Relaxed structures from a DFT study of these cases:
- cleavage on the (11-20) plane of Co (P63/mmc)
- the (11-20) surface of Co (P63/mmc); cut between atomic planes 1.23 Å apart

They can include metastable forms, forms that only their symmetry keeps from distorting, and reference structures, such as a clean host or a free molecule. Many lattices were held, and may come from another functional. Learned potentials proposed many of the starting structures, and made any amorphous part.

A slab (26 Co atoms, net moment 42.4 μB), relaxed in PBEsol with the first 8 atoms held:
26
Lattice="3.9688 0 0 0 4.2562 0 0 0 28.5" pbc="T T F"
Co 2.977 0.709 12.393
Co 0.992 3.547 12.393
Co 0.992 1.419 13.622
Co 2.977 2.837 13.622
Co 2.977 0.709 14.851
Co 0.992 3.547 14.851
Co 0.992 1.419 16.079
Co 2.977 2.837 16.079
Co 2.977 2.812 6.467
Co 2.977 0.723 7.487
Co 0.992 3.543 7.491
Co 0.992 1.411 8.65
Co 2.977 2.828 8.76
Co 2.977 0.709 9.929
Co 0.992 3.54 9.945
Co 0.992 1.416 11.148
Co 2.977 2.834 11.185
Co 2.977 0.712 17.325
Co 0.992 3.551 17.287
Co 0.992 1.419 18.543
Co 2.977 2.845 18.528
Co 0.992 3.556 19.713
Co 2.977 0.717 19.822
Co 0.992 1.405 20.985
Co 2.977 2.841 20.981
Co 0.992 3.572 22.006

A slab (26 Co atoms, net moment 42.6 μB), relaxed in PBEsol with the first 6 atoms held:
26
Lattice="3.9688 0 0 0 4.2562 0 0 0 27.2" pbc="T T F"
Co 2.977 0.71 12.394
Co 0.992 3.547 12.394
Co 0.992 1.419 13.622
Co 2.977 2.838 13.622
Co 2.977 0.71 14.851
Co 0.992 3.547 14.851
Co 0.992 1.457 6.345
Co 2.977 2.8 6.345
Co 2.977 0.704 7.441
Co 0.992 3.554 7.441
Co 0.992 1.418 8.712
Co 2.977 2.839 8.712
Co 2.977 0.707 9.935
Co 0.992 3.55 9.935
Co 0.992 1.417 11.168
Co 2.977 2.841 11.168
Co 0.992 1.417 16.077
Co 2.977 2.841 16.077
Co 2.977 0.707 17.309
Co 0.992 3.55 17.309
Co 0.992 1.418 18.533
Co 2.977 2.839 18.533
Co 2.977 0.704 19.804
Co 0.992 3.554 19.804
Co 0.992 1.457 20.899
Co 2.977 2.8 20.899
